Calculated properties

elpasolite Cs2NaInF6 by LDA => theoretical E_gap 5.38 eV
IrPd3 (Pm-3m) by WC => mean density of states in a window of roughly ±0.2 eV centred on EF 1.463 states/eV per atom, average band velocity magnitude at EF 3.513 10⁵ m/s
ordered GeS0.5Se1.5 (Pmn2_1) by r²SCAN+D3(BJ) => mean density of states in a window of roughly ±0.4 eV centred on EF 0.233 states/eV per atom
Sr2SnO2SeS (Cm), +1% isotropic strain within the (100) plane by HSE => theoretical E_gap 3.02 eV
RbHgAlF6 (P312) by GGA-PBEsol => bulk modulus K 32 GPa
Ta2CO (P3m1) by LDA (remark: without LO-TO splitting) => ω_max(Γ) 747 cm^-1
Mg2AlBiO6 (R3) by r²SCAN => atomic volume 10.6 Å³/atom
Mg3HfZr2Ir3Al3 (Imm2) by PET-OMAD-S (machine-learned potential) => atomic volume 16.4 Å³/atom
Sn2CN4 (Aea2), -1.2% uniaxial strain along [001] by MACE-MPA-0 (machine-learned potential) => atomic volume 19.6 Å³/atom
VHf2S2Se4 (C2) by rVV10 => magnetization M 0.12 μB per atom
LuAgF4 (P4/mmm) by TASK (remark: doubtful) => hole effective mass mh* harmonically averaged over directions 8.087 m_0
K2Li3I5 (C2/m), +1.8% shear strain between [001] and [010] by LDA => strain energy per atom 0.323 meV/atom, shearing stress (τ) 0.181 GPa